Simulation summary

r2SCAN gives AgCu8Sc3 [P3m1, #156] a real part of the dielectric constant at a wavelength of 633 nm of -5.2 and an imaginary permittivity ε″ at 633 nm of 15. r2SCAN predicts that ZrY2Ge2 [P4/mbm, #127] has a g(EF) of 0.62 per eV per atom. r2SCAN gives SnPd2Sr2 [C2/c, #15] a bulk resistivity times mean free path along the axis where the product is largest of 31.0 ×10⁻¹⁶ Ω m². r2SCAN gives Mg2ZnN2 [C2/m] a bulk/shear modulus ratio of 2.22, a longitudinal sound velocity of 6.74 km/s, a transverse acoustic velocity of 3.58 km/s, an average acoustic velocity of 4.00 km/s, a Debye temperature TD of 503 K and a minimum lattice thermal conductivity κ_min of 1.4 W/(m·K). r2SCAN gives Ni2Pd3Pt2 [C2/m] a formation energy per atom of -0.05 eV/atom. r2SCAN predicts that Rh2Ba2Si [C2/c, #15] (remark: metallic, and in good metals electrons carry most of the heat) has a bulk/shear modulus ratio of 2.97, a longitudinal sound velocity of 3.12 km/s, a transverse acoustic velocity of 1.50 km/s, an average acoustic velocity of 1.69 km/s, a Debye temperature TD of 172 K and a minimum lattice thermal conductivity κ_min of 0.40 W/(m·K). r2SCAN gives Cr2PmNaO8 [I-4m2, #119] an effective mass of electrons of 1.20 mₑ. r2SCAN+U predicts that MoP2O7 [P2_1, #4] has a ⟨V_Bader⟩(Mo) of 10.6 Å³, a ⟨V_Bader⟩(P) of 2.8 Å³ and a ⟨V_Bader⟩(O) of 16.2 Å³. r2SCAN+U predicts that FeYBa2O5 [Cmc2_1, #36] has a bulk/shear modulus ratio of 2.32, a longitudinal sound velocity of 4.61 km/s, a transverse acoustic velocity of 2.41 km/s, an average acoustic velocity of 2.70 km/s, a Debye temperature TD of 315 K and a minimum lattice thermal conductivity κ_min of 0.81 W/(m·K). r2SCAN gives SrPtSbO6 [P312] a calculated Eg (with SOC) of 0.00 eV. r2SCAN+rVV10 gives Ba6PN2F3 [C2/m, #12] a Vzz(P) of 1.83 ×10²¹ V/m², a quadrupole asymmetry parameter for phosphorus of 0.02, a Vzz(N) of -0.37 ×10²¹ V/m², a quadrupole asymmetry parameter for nitrogen of 0.44, an unsigned quadrupole coupling constant (QCC) of N of 0.182 MHz and a highest NQR transition frequency for N of 0.157 MHz. r2SCAN+rVV10 predicts that Rb2Li2PuTe4 [C2/m] has a formation energy per atom of -1.26 eV/atom. r2SCAN gives Zn3CrZr4 [P4/mmm, #123] an absorptive part of the interband relative permittivity at 0.5 eV of 43, an absorptive part of the interband relative permittivity at 0.75 eV of 36, an absorptive part of the interband relative permittivity at 1 eV of 35, an absorptive part of the interband relative permittivity at 1.25 eV of 26, an absorptive part of the interband relative permittivity at 1.5 eV of 25 and an absorptive part of the interband relative permittivity at 2 eV of 22. r2SCAN gives RaSiO3 [P2_12_12_1, #19] a mean Bader charge on radium atoms of 1.69 e, a mean Bader charge on silicon atoms of 3.30 e and a mean Bader charge on oxygen atoms of -1.66 e. r2SCAN+rVV10 predicts that Bi6ZnBa2 [C2/m, #12] has a mean Bader charge on barium atoms of 1.22 e, a mean Bader charge on zinc atoms of -0.04 e and a mean Bader charge on bismuth atoms of -0.40 e. r2SCAN+rVV10 shifted to the HSE06 gap predicts that Cd4HgTe5 [R3m, #160] has a calculated absorption edge offset above Eg of 0.05 eV, a photon energy hν at the 10 per micron onset of direct absorption of 2.38 eV, a coefficient of direct absorption for 589 nm light of 6.0 per μm and an ideal solar cell efficiency η (thickness L = 0.5 μm, direct absorption) of 30.2 %.